{"compound": "N_O defect in melt-quenched amorphous InGaZnO4 (quench rate: 3 K/ps)", "system": "oxygen position formerly bound to one gallium (1.85 Å) and three zinc atoms (2.03, 2.07, 2.09 Å)", "method": "HSE06", "remark": "a learned potential made the glass; not checked against measurements, and a related check on crystals missed; a single hole may be bound too weakly; one site in one model; includes a lasting rearrangement of the glass", "donor ionization energy (+/0) [eV]": 0.63, "trap depth Ec − Et (0/-) [eV]": 1.08, "trap level Et − Ev (+/0) [eV]": 2.02, "acceptor ionization energy (0/-) [eV]": 1.57}